When adsorbed HCOOH on Mo(110) with preadsorbed PF₃ at 3.6 per nm² (1.12 nm² surface supercell) is calculated with RPBE//rev-vdW-DF2 (remark: the same calculation in rev-vdW-DF2 missed its lab check on clean surfaces), the E_ads (negative if bound) is -0.67 eV and the shift in adsorption energy vs. the clean surface (positive if weaker) is 0.00 eV.
When AlI₃/Al₃Sc(111) (Al/Sc termination, Cp precoverage 3.0 nm⁻²) (2.03 nm² surface supercell) is calculated with optB88-vdW//rev-vdW-DF2 (remark: the same calculation in rev-vdW-DF2 missed its lab check on clean surfaces; an adsorbed state may be short-lived; may include a further rebuilding of the surface), the E_ads (negative if bound) is -1.23 eV.
When MeOH adsorbed on bare diamond(100), with symmetric dimers (2×1) (coverage 0.99 per nm², intact) is calculated with HSE06-D3//r2SCAN+rVV10 (remark: the same calculation in r2SCAN+rVV10 missed its lab check; at best metastable, as a reacted form is lower in r2SCAN+rVV10), the adsorption energy E_ads (negative = exothermic) is -0.30 eV.
We ran RPBE//rev-vdW-DF2 on Si₂Cl₆ adsorbed on the Si-terminated TaSi₂(101̄2) surface precovered with 11.8 Si atoms/nm² (1.53 nm² surface supercell) (remark: the same calculation in rev-vdW-DF2 missed its lab check on clean surfaces) and found that its E_ads (negative if bound) is 0.51 eV and its shift in adsorption energy vs. the clean surface (positive if weaker) is 0.09 eV.